Computed values

At the r2SCAN+rVV10 level, Br6RuTl2 in No. 12 shows a hole effective mass m_h* normal to the (001) plane of 1.6 m_0, a m*_h,b of 2.0 m_0 and a m_h* along a of 32 m_0.
According to r2SCAN, SrSc(BO3)2 in R-3 has a magnetization of 0.095 T and a degree of spin polarisation at the Fermi energy of -100 %.
According to r2SCAN, CePtZn in No. 62 has a N(E_F) including spin-orbit coupling of 1.48 per eV per atom.
According to r2SCAN+rVV10, Ca6Te8Y in No. 225 has a modulus of elasticity in shear of 17.0 GPa, a tensile modulus of 44.1 GPa, a Poisson's coefficient ν of 0.30, a mass per unit volume of 4.47 g/cm³, a bulk modulus of elasticity of 36.0 GPa and a Ranganathan–Ostoja-Starzewski anisotropy index of 2.0.
According to r2SCAN, B3NbSc in No. 63 has a real relative permittivity (n² − k²) at 633 nm of 6.6 and an ε_2 at 633 nm of 16.
According to r2SCAN+U, Fr2NaCeI6 in Fm-3m has a DOS effective mass m_d* of the conduction band of 15 m_0, a N_c at 300 K of 1.4e+21 per cm³, an energy separation to the next conduction band of the same spin of 0.00 eV, an energy separation to the opposite-spin conduction band minimum of 0.91 eV, a density of states effective mass of holes of 19 m_0 and an effective density of states for holes at T = 300 K of 2e+21 per cm³.
According to r2SCAN, Al3C3Nb2Y4 in No. 15 has an avg. Bader charge (Y) of 1.64 e, an avg. Bader charge (Nb) of 1.22 e, an avg. Bader charge (Al) of -0.97 e and an avg. Bader charge (C) of -2.02 e.
At the r2SCAN level, Al8LuMn4 in No. 139 (remark: metallic, and in good metals electrons carry most of the heat) shows a bulk-to-shear modulus ratio of 1.15, a longitudinal wave velocity of 6.42 km s⁻¹, a transverse acoustic velocity of 4.08 km s⁻¹, an average sound velocity of 4.48 km s⁻¹, a T_D of 539 K and a κ_min of 1.3 W m-1 K-1.
At the r2SCAN+rVV10 level, BaMnSe3Sr in No. 63 shows a DOS effective mass m_d* of the conduction band of 0.59 m_0, a N_c at 300 K of 1.1e+19 per cm³, an energy separation to the next conduction band of the same spin of 0.33 eV, an effective hole mass of 4.7 m_0, a density of states effective mass of holes of 8.4 m_0 and an effective density of states for holes at T = 300 K of 6.1e+20 per cm³.
At the r2SCAN level, Fe3Ru in No. 59 shows a net spin moment of 0.0 μB/atom.
At the r2SCAN level, BaCuF6 in No. 166 shows a mass per unit volume of 4.78 g/cm³.
At the r2SCAN level, AlGa2Ir2NiZr3 in No. 38 shows a n(Ga 4s) per atom summed over filled states of 1.2, an occupied Ga 4s band center relative to the Fermi level of -6.98 eV, a n(Ga 4p) per atom summed over filled states of 2.4, an occupied Ga 4p band center relative to the Fermi level of -3.13 eV, a n(Al 3p) per atom summed over filled states of 2.3 and an occupied Al 3p band center relative to the Fermi level of -3.17 eV.
At the r2SCAN+rVV10 level, CuInTe4Y2 in No. 63 shows a bulk-to-shear modulus ratio of 1.99, a longitudinal wave velocity of 3.42 km s⁻¹, a transverse acoustic velocity of 1.88 km s⁻¹, an average sound velocity of 2.09 km s⁻¹, a T_D of 200 K and a κ_min of 0.41 W m-1 K-1.
According to r2SCAN, V4Ru5Cu in P4/mmm has an average interband ε₂ between 800 and 2500 nm of 49.
At the r2SCAN+rVV10 level, Ba2Ag3ZnSb4 in P-4m2 shows an average QTAIM atomic volume of Ba of 27.8 Å³, an average QTAIM atomic volume of Ag of 22.4 Å³, an average QTAIM atomic volume of Zn of 18.2 Å³ and an average QTAIM atomic volume of Sb of 31.4 Å³.
At the r2SCAN+rVV10 level, I6SnTe in No. 12 shows a mean atomic volume of 40 A^3/atom.
At the r2SCAN level, Ca3Ni6Si2 in No. 229 shows a bulk-to-shear modulus ratio of 1.77, a longitudinal wave velocity of 5.95 km s⁻¹, a transverse acoustic velocity of 3.38 km s⁻¹, an average sound velocity of 3.76 km s⁻¹, a T_D of 450 K and a κ_min of 1.1 W m-1 K-1.
According to r2SCAN, La2Zn4InGa3 in P-4m2 has an absorption cross section per particle volume (C_abs/V) for a small sphere immersed in water, 400 to 700 nm of 12 μm²/μm³ and an absorption cross section per particle volume (C_abs/V) for a small sphere immersed in water, 700 to 1350 nm of 5.2 μm²/μm³.
According to HSE06, Br4Cl2K2Np in No. 12 has a calculated energy gap of 3.3 eV.
According to r2SCAN+U, AlCoMg30O32 in No. 123 has a band gap pressure coefficient of 45.6 meV/GPa, a calculated slope of E_g versus the natural logarithm of volume of -7.66 eV and a bulk modulus of elasticity of 168 GPa.
At the r2SCAN level, InMoV2 in No. 123 shows a net spin moment of 0.0 μB/atom.
At the r2SCAN level, NbPV in No. 189 shows an imaginary part of the interband dielectric function at 0.5 eV of 89, an imaginary part of the interband dielectric function at 0.75 eV of 61, an imaginary part of the interband dielectric function at 1 eV of 42, an imaginary part of the interband dielectric function at 1.25 eV of 35, an imaginary part of the interband dielectric function at 1.5 eV of 44 and an imaginary part of the interband dielectric function at 2 eV of 34.
According to r2SCAN, AlB2Fe5Hf2 in No. 127 has an abs(m_spin) on Hf (SOC) of 0.22 μ_B and a net μ_spin (SOC) of 4.89 μB per formula unit.
According to r2SCAN, Ba2La2O12W2Zn in No. 148 has an energy above hull (E_hull) of 4 meV/atom, an atomization energy per atom of 6.31 eV per atom, a mass per unit volume of 7.60 g/cm³ and a formation energy per atom including spin-orbit coupling of -2.970 eV per atom.